Simulation summary

ordered Hf0.5Zr0.5Pd (space group P4/mmm) was studied in DFT (r2SCAN), where its spectral reflectance R(λ) at 450 nm equals 23 %, its spectral reflectance R(λ) at 550 nm equals 68 %, its spectral reflectance R(λ) at 633 nm equals 70 % and its spectral reflectance R(λ) at 650 nm equals 70 %.
Zr2Mn2Ge2C (space group I4/mmm) was studied in DFT (r2SCAN), where its C11 equals 233 GPa, its C12 equals 79.2 GPa, its C13 equals 38.0 GPa, its C33 equals 278 GPa, its C44 equals 57.0 GPa and its C66 equals 109 GPa.
Within DFT (r2SCAN), Ba2As6O11 (space group P1) is found to have a bulk modulus K of 32 GPa.
Within DFT (r2SCAN), Fe2RhAu intermetallic (space group P4/mmm) is found to have a volume magnetization μ_0M of 1.50 T and a spin polarisation P(E_F) of -56 %.